the reactant complex of the gas-phase ligand exchange Sc(acac)3 + BH3 → ScH(acac)2 + BH2OC(CH3)(CHC(CH3)(O)) (singlet; acac: acetylacetonate) was studied in ωB97X-D3(BJ), where its B-O distance (bond that the reaction forms) equals 3.23 Å and its B-O Mayer bond order (bond that the reaction forms) equals 0.02.